First-principles data

Q: What does r2SCAN+rVV10 give for an inhibitor layer of benzenethiol (bound by PhSH → C6H5* + S* + ½ H2) on pristine Mo(110) (in-plane cell area 1.54 nm², areal density of 0.7 molecules/nm²) (remark: the first product reacted further; this form may be reached only by further steps)?
A: The surface coverage θ from the molecules' van der Waals radii is 0.29, the largest opening diameter is 7.3 Å and the mean thickness of the molecular layer, from the surface to each molecule's top atom is 2.9 Å.

Task: estimate the r2SCAN result for Al segregated to the (21-31) twin boundary of hcp Ru (X_Ru substitutional at the GB, distance to GB plane 0.2 Å, one X atom per 0.93 nm²) (remark: this method missed its lab check).
Answer: E_seg relative to a substitutional site in bulk Ru (negative if bound) -0.47 eV

Q: What does r2SCAN+rVV10//rev-vdW-DF2 give for an adlayer of CHC on Sc/Si-terminated ScSi(010) (axes c < a < b) (1.16 nm² cell) (remark: not checked against measurements; the surface itself rearranges)?
A: The ΔE_f per adsorbate at 7.7 nm^-2 vs. CH4(g) and H2(g), mean is 3.77 eV.

Task: estimate the r2SCAN result for an In atom (bonded to 6 O; 3.42 Å from the defect) at an O vacancy (charge 0; the missing O was bonded to 1 In, 1 Ga and 1 Zn; nearest metals Ga at 1.5 Å, Zn at 1.8 Å, In at 1.8 Å, In at 3.4 Å and Zn at 3.4 Å) in a-InGaZnO4 (cooling rate 3 K/ps) (remark: such values missed their lab check, which had only other elements; a learned potential made the glass).
Answer: ¹¹⁵In C_Q 343 MHz and quadrupolar asymmetry 0.31

Task: estimate the r2SCAN result for an In atom (bonded to 4 O; 3.42 Å from the defect) at interstitial H (charge -1; as H on metal; nearest metals Zn at 1.9 Å, In at 2.0 Å, In at 2.2 Å, Zn at 3.2 Å and Ga at 3.3 Å) in a-InGaZnO (In:Ga:Zn = 5:1:6) (remark: such values missed their lab check, which had only other elements; a learned potential made the glass; usually not the lowest form at this charge).
Answer: ¹¹⁵In C_Q 150 MHz and quadrupolar asymmetry 0.81

Task: estimate the HSE06 on r2SCAN+rVV10 geometries result for a free-standing (011) film of 5 cation layers cut from monoclinic (P21/c) Hf0.5Zr0.5O2 (Hf and Zr in alternate planes, bare) (remark: this method missed its lab check; the k-mesh can miss a band edge).
Answer: bulk-based ionization potential (IP) of the surface with higher E_vac 7.42 eV and bulk-referenced IP of the surface with the lower vacuum energy 7.01 eV

Task: estimate the r2SCAN+rVV10 result for a surface Hf atom (bonded to 5 F and 3 O; 2.0 Å below the adsorbate-free surface's top heavy atom) beside intact adsorbed acetylacetone (enol) on fluorinated (-111) facet of m-HfO2 (θ_F = 18.3 nm⁻²) (surface coverage 0.76 nm⁻²) (remark: the surface is metastable, as it has a lower form; a bond of the surface opens).
Answer: shortest Hf–F bond 1.93 Å, longest Hf–F bond length 2.58 Å, shortest Hf–O bond 2.01 Å and longest Hf–O bond length 2.12 Å

Task: estimate the r2SCAN result for Bi-doped SiGe (F-43m, 8.7×10²⁰ cm⁻³, 3.7% of Si sites substituted) (ordered-alloy model without spin-orbit coupling, periodic arrangement of neutral dopant atoms, undoped bulk r2SCAN cell dimensions) (remark: not checked against measurements).
Answer: band velocity at the Fermi surface normalized to the undoped band's (corrected for the dopant array's band folding) 0.97, spectral weight of the unfolded band at the Fermi surface 94 %, Bi contribution to the band at the Fermi level 4.3 % and Fermi-surface band character from the original atom on the dopant site, before substitution 1.7 %

Q: What does rev-vdW-DF2 on r2SCAN+rVV10 geometries give for one Xe atom in a-SiN:H ([H] = 20 at.%, cell composition Si44N62H26) (remark: not checked against measurements; the glass is a bond-switching model; in some cells counted from a lower form of the glass)?
A: The 5-cell median of the bottleneck energy on the easiest diffusion path through the glass, relative to the most stable site is 4.20 eV.

Task: estimate the ωB97M-V//ωB97X-D3(BJ) result for the gas-phase dissociation ZnCl(Me-amd)⁻ → Zn(Me-amd) + Cl⁻ (Me-amd: N,N'-dimethylacetamidinato) (remark: not checked against measurements).
Answer: E_diss at 0 K 1.20 eV

Task: estimate the r2SCAN result for interfacial S in the coincidence cell of Cu(111) on Ta-terminated trigonal Ta2N(0001) (substituting on the most compressed Cu site, one solute atom per 0.72 nm², matched at 13:9 surface cells, rotated by 13.9°, Ta2N strained by -1.2% and -1.2%) (remark: not checked against measurements; an idealized interface, with no sites tried inside the Ta2N).
Answer: E_seg relative to a substitutional site in bulk Cu (negative if bound) -0.80 eV

Q: What does HSE06 give for Si(In)-N(O) in bixbyite diindium trioxide (charge +3, spin 1/2, on the In site with 6 O at a mean 2.19 Å, about C1 symmetry, nucleus: N with 1 O at 1.36 Å and 1 Si at 1.79 Å, part of the defect and with the most spin)?
A: The isotropic hyperfine parameter A_iso of ¹⁴N is 32.6 MHz, the axial part b of the ¹⁴N hyperfine interaction (A∥ = a_iso + 2b) is 37.3 MHz, the C_Q(¹⁴N) is -5.18 MHz, the η_EFG is 0.72, the N↑ − N↓ in the atom's Voronoi cell is 0.720 electrons and the s contribution to the site's PAW-sphere spin magnetisation is 0.020 electrons.